Simulation summary

We ran PBEsol ΔSCF on r2SCAN geometries on the titanium-magnesium pair (Ti_Si–Mg_Si) in 4H-CSi (4H polytype, charge -2, on the Si site with 4 C at 1.88 to 1.89 Å, atom: Ti with 4 C at 1.91 to 2.04 Å, part of the defect) (remark: such values missed their lab check, which had only other elements) and found that its Ti 2p core-level binding energy shift relative to substitutional Ti on the Si site in charge state 0 is -1.10 eV.
When a bilayer of α-In2Se3-type Al2Te3 (fourfold side up) on α-In2Se3-type Al2Te3 (fourfold side down) in AbBcA BcAaB stacking (atomic planes listed from the bottom, A/B/C for anions and a/b/c for cations) is calculated with optB86b-vdW (remark: not checked against measurements), the valence band edge E_v relative to the vacuum above the top surface is -4.365 eV and the vacuum-aligned CBM (top-side vacuum reference) is -3.590 eV.
We ran r2SCAN+rVV10//rev-vdW-DF2 on SiH2Cl2 on NbSi2(10-12) with Si termination and an F precoverage of 16.3 per nm² (slab area 1.53 × 10⁻¹⁴ cm² per cell) (remark: the same calculation in rev-vdW-DF2 missed its lab check on clean surfaces; the surface itself rearranges; the layer rearranges into a lower form than its reference; it may split as it lands; may include a further rebuilding of the surface) and found that its adsorption energy E_ads (negative = bound) is -0.40 eV.
When the band of the antisymmetric Si-C stretch of CH3 bonded to Si (mixed with the rock of CH3 bonded to Si; the lower in wavenumber of 2 such; one mode per cell) at the reacting site after the step SiMe3Cl → SiMe3* + Cl* on p(2×2) buckled-dimer reconstruction of clean Si(100) (computational cell 1.2 nm² in area) is calculated with GGA-PBEsol (remark: the product may have lower forms), the harmonic frequency ω is 673 cm⁻¹.
We ran rev-vdW-DF2 on r2SCAN+rVV10 geometries on the reaction Si-O + H2 → Si-H + H-O of one molecule with one Si-O bond in low-density amorphous SiO2 (one scissile bond of 1.63 Å selected for a low-lying transition state, with 4 O around the target Si and 2 Si around the leaving O, whose other bond is at 125° to it) (remark: not checked against measurements; the glass is a bond-switching model) and found that its pre-reaction complex (PRC) formation energy from the free gas molecule and the empty glass host is -0.12 eV.
When Hf on Al's site next to a vacancy of Al in θ-Al2O3 in C2/m (charge 0, spin 1, on the Al site with 4 O at a mean 1.77 Å and the Al site with 4 O at a mean 1.77 Å, about Cs symmetry, nucleus: O with 2 Al at 1.79 to 1.89 Å, with the most spin, mean of 2 alike) is calculated with DD-PBE0 on HSE06 geometries (remark: the ground state is unsure), the a_iso(¹⁷O) is -29.4 MHz, the ¹⁷O dipolar hyperfine coupling T (A∥ = a_iso + 2T) is -65.8 MHz, the quadrupolar coupling constant χ of oxygen-17 is -14.9 MHz and the atomic spin population (Voronoi partitioning) is 0.871 electrons.
We ran r²SCAN on Ir on Zn's site in wurtzite ZnO in P63mc (net spin 0 μB at charge +3 and 1 μB at charge +2) (remark: one charge would lose its carrier to a band; this method missed its lab check) and found that its (2+/3+) thermodynamic transition level above the valence band edge is -0.05 eV and its (2+/3+) thermodynamic transition level below the conduction band edge is 1.31 eV.
When a surface Hf atom (bonded to 4 F and O, and to O and C of the adsorbate; 0.2 Å below the adsorbate-free surface's top heavy atom) beside intact adsorbed AlMe2(OiPr) on surface-fluorinated (-111)-oriented monoclinic HfO2 (fluorine areal density 18.3 nm⁻²) (θ = 0.76 nm⁻²) is calculated with r2SCAN ΔSCF on r2SCAN+rVV10 geometries (remark: its lab check passed, but had no case like this; the surface is metastable, as it has a lower form; its calibration, in a metal, may not carry over; a bond of the surface opens; less sure, as electrons probably drifted into a level that the hole pulls down; less sure for a transition metal in a compound), the E_B(Hf 4f7/2) (adsorbate-free surface E_vac = 0, calibrated to one experimental line) is 24.99 eV.
We ran r²SCAN on an H atom (of a hydroxyl; nearest O at 0.993 and 1.62 Å; its O has In at 2.23 Å (which has 5 O), In at 2.27 Å (6 O), In at 2.42 Å (6 O)) at interstitial H (charge -1; as a hydroxyl; nearest metals In at 2.6 Å, In at 2.7 Å, In at 2.7 Å, In at 2.8 Å and In at 2.9 Å) in In2O3 in the amorphous phase (remark: such values missed their lab check, which had only other elements; a learned potential made the glass; it may ionize in a larger cell; metals trap two of the electrons, and in HSE06 such forms are almost never as stable as charge +1; includes a lasting rearrangement of the glass) and found that its C_Q(²H) is 0.208 MHz and its η (EFG) is 0.00.
We ran harmonic transition-state theory on r2SCAN+rVV10//rev-vdW-DF2 on AlI3* → AlI2* + I*, Al/Sc-terminated Al3Sc(111), 2.5 acac nm⁻² precoverage (2.03 nm² cell, acac: acetylacetonate) (remark: the same calculation in rev-vdW-DF2 missed its lab check on clean surfaces' barriers; the layer rearranges into a higher form than its reference, and a lower one may exist; any barrier to entering the layer is left out; may be too fast, as any rise to the separated fragments isn't counted) and found that its decadic logarithm of the reactive sticking coefficient at 300 °C in the absence of blocking by the layer is 0.0.
When an In atom (bonded to 7 O at 2.09 to 2.35 Å) in amorphous In-Ga oxide (In:Ga = 3:1) (defect-free, quenched sample 6) is calculated with HSE06 on r2SCAN geometries (remark: such values missed their lab check, which had only other elements; a learned potential made the glass), the C_Q(¹¹⁵In) is -197 MHz.
When the pre-reaction complex of the gas-phase ligand exchange Ta(CH3)2Br3 + Al(CH3)3 → Ta(CH3)3Br2 + Al(CH3)2Br (calculated as a singlet) is calculated with PBE0-D3(BJ)//ωB97X-D3(BJ) (remark: not checked against measurements), the ΔH(298 K) relative to separated reactants is -32.3 kJ mol⁻¹.
When an H atom (neighbours Zn at 1.68 Å (which has 3 O), Zn at 1.74 Å (4 O), In at 2.29 Å (4 O); nearest O at 2.74 and 2.88 Å) at an O vacancy holding two H (charge +2; as one H on metal and a hydroxyl; the missing O was bonded to 1 In, 1 Ga and 2 Zn; nearest metals Zn at 2.0 Å, Zn at 2.0 Å, In at 2.2 Å, Ga at 2.4 Å and Zn at 3.4 Å) in a-In–Ga–Zn–O with cation ratio In:Ga:Zn = 1:1:2 is calculated with LAK on r2SCAN geometries (remark: such values missed their lab check, which had only other elements; a learned potential made the glass), the C_Q(²H) is -0.042 MHz and the η (EFG) is 0.64.
When the reaction Ir(cyclo[C(CH2)CHCHCHCH])* → Ir* + cyclo[C(CH2)CHCHCHCH]* on Ir(211) precovered with 3.7 O per nm² (1.09 nm² cell) is calculated with r2SCAN+rVV10//rev-vdW-DF2 (remark: the same calculation in rev-vdW-DF2 missed its lab check on clean surfaces' barriers; the barrier may be far too high, as the path may not begin at the reactant's lowest pose; the layer rearranges into a higher form than its reference, and a lower one may exist; DFT didn't follow the whole path), the activation energy (E_a) relative to the adsorbed reactant state is 1.80 eV and the reverse barrier referenced to the products adsorbed separately is 1.45 eV.
We ran r2SCAN+rVV10 on the band of the symmetric C-H stretch of CH3 bonded to C (2 modes per cell) at the reacting site before the step O-H* + O-SiH2(NEt2)* → (O)2SiH2* + HNEt2 (earlier: SiH2(NEt2)2 binds at O-H and loses NEt2 as HNEt2) on a-InGaZnO4 with 6.9 surface OH sites per nm² (computational cell 1.2 nm² in area) (remark: one small patch, and a learned potential made the glass) and found that its average length of the stretching bonds is 1.093 angstrom and its Cartesian force constant of the bonded pair projected onto the bond axis is 29.8 eV/Å².
When a substitutional yttrium impurity at the silicon site (Y_Si) in CN4Si2 in Aea2 is calculated with HSE06 (remark: a further charge may be stable; not checked against measurements), the q_max (stable charge states) is 3 e and the lowest stable charge state is -1 e.
We ran harmonic transition-state theory on r2SCAN+rVV10//rev-vdW-DF2 on the reaction AlH(CH3)2* → AlH(CH3)* + CH3* on Al/Ni-terminated NiAl(110) precovered with 1.2 iPr-dad per nm² (1.64 nm² cell, iPr-dad: 1,4-diisopropyl-1,4-diazabutadiene) (remark: the same calculation in rev-vdW-DF2 missed its lab check on clean surfaces' barriers) and found that its log10 of the rate constant of the forward reaction in s⁻¹ at 200 °C is 7.0, its log10 of the rate constant of the forward reaction in s⁻¹ at 300 °C is 7.9, its log10 of the rate constant of the forward reaction in s⁻¹ at 400 °C is 8.5, its log10 of the reverse reaction rate per site in s⁻¹ at unit coverages and 300 °C is 11.2 and its decadic logarithm of the reactive sticking coefficient at 300 °C in the absence of blocking by the layer is 0.0.
We ran PBEsol on HSE06 geometries on the nitrogen-boron pair (N_i–B_Al) in AlN (charge +2, spin 1/2, about Cs symmetry, nucleus: B with 3 N at 1.45 to 1.47 Å, part of the defect, 1.45 Å from the atom with the most spin) and found that its isotropic ¹¹B hyperfine coupling constant is -15.5 MHz, its A_dip(¹¹B) (A∥ = A_iso + 2A_dip) is 2.20 MHz, its ¹¹B nuclear quadrupole coupling eQV_zz/h is 4.00 MHz and its atomic spin population (Voronoi partitioning) is -0.005 electrons.
We ran LDA on ZrO2 in the polar orthorhombic (Pca2₁) phase with anion-site N (3.12%) and compensating vacancies on 1.56% of the O sites ((111) film, +2% biaxial strain, Zr32O61N2 supercell, uniform polarization reversal via the tetragonal phase) (remark: not checked against measurements; probably an upper bound; the tetragonal structure is distorted) and found that its polarisation switching barrier is 19.4 meV per formula unit.
We ran ωB97M-V//ωB97X-D3(BJ) on the reactant complex of the gas-phase abstraction Ti(CH3CH(CH3)O)4 + CH3 → Ti(CH3CH(CH3)O)3(CH3C(CH3)O) + CH4 (doublet) (remark: not checked against measurements) and found that its ΔH(298 K) relative to separated reactants is -6.1 kJ mol⁻¹.
We ran DD-RSH-CAM on a substitutional palladium impurity at the magnesium site (Pd_Mg) in normal spinel Al2MgO4 and found that its lowest stable charge state is -2 e.
When V_O near the SiO2/polar-face 4H-SiC interface (model 4) (3.3 Å into the amorphous SiO2 from interface 1, the Si face, (0001), of 4H-SiC against SiO2, total charge 0, reaction: Si-Si + a free H atom → Si• + H-Si, or a bridge of H) is calculated with HISS (remark: one path at one site in one model; may include a change elsewhere in the stack; not checked against measurements), the barrier height for the reverse reaction is 2.52 eV.
When the band of the symmetric Mo-Cl stretch of Cl bonded to Cu and Mo (one mode per cell) at the reacting site after the step MoOCl4 → MoOCl3* + Cl* on clean Cu(111) (computational cell 0.9 nm² in area) is calculated with GGA-PBEsol (remark: such values missed their lab check in r2SCAN+rVV10; the product may have lower forms), the harmonic frequency ω is 316 cm⁻¹.
When wurtzite GaN with Zn on 8.33% of the cation sites and Hf on 8.33% of the cation sites ((0001) film at +2% biaxial strain, one quasi-random Ga40Zn4Hf4N48 cell) is calculated with r²SCAN (remark: not checked against measurements), the a is 3.292 angstrom and the lattice parameter c is 5.138 angstrom.